We ran HSE on the (0001) surface of hcp calcium (slab thickness = 19.2 Å) and found that its density of states within about 0.2 eV of the Fermi level is 1.053 states/eV per atom.

When the (010) surface of MoWGe$_2$Si$_2$ (space group #38) (slab thickness = 9.2 Å) is calculated with r²SCAN (remark: doubtful), the density of states within about 0.2 eV of the Fermi level is 0.426 states/eV per atom.

We ran GGA-PBEsol on the (110) surface of WFe$_5$Si$_4$ (space group #123) (slab thickness = 7.7 Å) and found that its density of states within about 0.2 eV of the Fermi level is 0.845 states/eV per atom.

When the (101) surface of SrLa3Zn2 (space group P4/mmm) (10.9 Å film) is calculated with HSEsol, the density of states within about 0.2 eV of the Fermi level is 0.955 states/eV per atom.

We ran optB86b-vdW on a (110) film of Pd$_2$ZrMg (roughly 9 angstroms thick) (remark: doubtful) and found that its density of states within about 0.2 eV of the Fermi level is 0.700 states/eV per atom.

When CoMgK$_2$H$_6$ (space group #164) is calculated with HSE, the density of states within about 0.2 eV of the Fermi level is 0.239 states/eV per atom.

When NbHf$_3$VC$_5$ (space group #44) is calculated with r²SCAN, the density of states within about 0.2 eV of the Fermi level is 0.291 states/eV per atom.

We ran GGA-PBEsol on the (010) surface of SnCuPd$_4$ (space group #12) (slab thickness = 8.6 Å) and found that its density of states within about 0.2 eV of the Fermi level is 0.454 states/eV per atom.

When a (001) film of BiSnPt$_2$ (film thickness ca. 15 Å, Miller–Bravais indices {10-10} in the hexagonal parent, Sb substitution at the outermost Bi positions) is calculated with r²SCAN (remark: doubtful), the density of states within about 0.2 eV of the Fermi level is 0.430 states/eV per atom.

When the (100) surface of AlTa$_4$Si (space group #97) (slab thickness = 12.4 Å) is calculated with WC, the density of states within about 0.2 eV of the Fermi level is 0.769 states/eV per atom.

We ran GGA-PBEsol on the (110) surface of CaZnSn (space group F-43m) (9.3 Å film) (remark: doubtful) and found that its density of states within about 0.2 eV of the Fermi level is 0.180 states/eV per atom.

We ran vdW-DF3-opt1 on the (110) surface of Al$_4$NiPtRu$_2$ (space group #123) (slab thickness = 6.4 Å) and found that its density of states within about 0.2 eV of the Fermi level is 0.459 states/eV per atom.

When Zn$_5$Ag$_4$ (space group #139) is calculated with DFT-LDA, the density of states within about 0.2 eV of the Fermi level is 0.242 states/eV per atom.

We ran GGA-PBEsol on the (110) surface of CrV (space group #74) (slab thickness = 4.7 Å) and found that its density of states within about 0.2 eV of the Fermi level is 1.260 states/eV per atom.

When the (010) surface of Mo$_5$V$_6$Ti (space group #65) (slab thickness = 12.9 Å) is calculated with GGA-PBEsol, the density of states within about 0.2 eV of the Fermi level is 1.131 states/eV per atom.

When a sheet of GeSeTe (space group #25) (thickness of 5 layers) is calculated with DFT-LDA, the density of states within about 0.2 eV of the Fermi level is 0.312 states/eV per atom.